* amorphous HfO2 with 6.7 OH per nm², then modified (added HCl: 0.8 per nm²), recoil ejection of HfCl from the surface, kick along the outward normal to the group HfCl as a whole, which has 6 Hf-O bonds to the surface and whose Hf lies 3.26 Å below the highest atom, 1.19 nm² cell at 0 K, one trajectory after a recoil of 20.41 eV: r2SCAN molecular dynamics (remark: may be off, as the trajectory didn't conserve energy well; a learned potential made the glass) PE gain (t = 13.3 fs) 2.39 eV, PE gain (t = 25.3 fs) 4.85 eV, PE gain (t = 41.8 fs) 7.38 eV, PE gain (t = 59.8 fs) 8.75 eV, PE gain (t = 79.3 fs) 10.43 eV, PE gain (t = 101.8 fs) 11.08 eV